Simulation summary

## Ge1 N4 O2 Ti3 (space group P1)
hybrid DFT (HSE06) results
remark: doubtful
mh* (harmonic average over directions): 1.825 m_e

## F6 K2 Mn1 V1 (space group Fm-3m)
DFT (LDA) results
remark: doubtful: it includes the strain energy of another functional's geometry
formation energy: -2.76 eV per atom

## ordered Cs₀.₄Li₀.₆At (space group C2/m)
SG4 results
calculated minimum direct band gap: 2.776 eV

## BaPbWO6 (space group P312)
hybrid DFT (HSE06) results
remark: without LO-TO splitting
ω_max(Γ): 788 1/cm